## wurtzite-derived Zn2PN3
DD-r2SCANH with spin-orbit coupling results
smallest vertical gap relative to the band gap Eg, both from DD-r2SCANH: 0.82 eV

## Ba2ZnS3 [Pnma], (011) surface
r2SCAN meta-GGA results
surface energy: 0.6 J m-2

## tetragonal YTi2Al4 [I4/mmm, #139]
r2SCAN meta-GGA results
V/N: 18 Å3/atom

## orthorhombic Hg2BeTe3 [Cmc21, #36]
HSE06 hybrid DFT results
total magnetic moment per atom: 0.0 μ_B/atom

## monoclinic Tb2IrZn [P21/m, #11]
r2SCAN meta-GGA results
unscreened plasma frequency ωp from the r²SCAN functional: 3.57 eV
electrical resistivity of a square nanowire 8 nm wide at room temperature (r2SCAN): 47.0 uOhm cm
ρph(77 K) from Ziman's formula with r2SCAN: 9.84 uOhm cm
Drude relaxation time at room temperature (r2SCAN): 8.2 fs
r2SCAN phonon-limited TCR at room temperature: 0.344 % per K
ratio of the resistivity along the least conductive direction to that along the most conductive: 2.08

## cubic ordered In0.75Ga0.25Bi(100) slab [P-43m, #215]
r2SCAN+rVV10 results
work function: 4.2 eV

## orthorhombic CaTi2SnO6 [Pmn21, #31]
Meep, on r2SCAN with the gap of HSE06 results
metalens zone efficiency at 633 nm: 60.7 %

## CaIn5O8 [F-43m]
r2SCAN meta-GGA results
line resistivity at 8 nm linewidth and 300 K (square cross-section, r2SCAN with any spin-orbit coupling correction): 193.3 uOhm cm
Drude relaxation time at room temperature (r2SCAN, with any spin-orbit correction): 4.3 fs
r2SCAN Ziman electron-phonon resistivity at 77 K, SOC-corrected where applicable: 20.81 uOhm cm
Drude plasma frequency from r2SCAN, SOC-corrected where applicable: 2.66 eV
phonon-limited (1/ρ)(dρ/dT) at room temperature: 0.379 % per K
maximum-to-minimum directional resistivity ratio from r2SCAN with any spin-orbit coupling correction: 1.00

## Cu4GeO4 [P42/n]
r2SCAN's bands fitted to HSE06's (with spin-orbit coupling) results
Eg used (HSE06+SOC): 1.73 eV

## orthorhombic Nd2Rh4Sn3(150) slab [Cmce, #64]
r2SCAN meta-GGA results
surface energy: 1.2 J m-2

## La3AsS6 [Cmc21]
r2SCAN+rVV10 results
V/N: 27 Å3/atom

## phenakite-type Li2SeO4
HSE06 hybrid DFT results
calculated direct band gap: 6.32 eV
calculated energy gap including spin-orbit interaction: 6.27 eV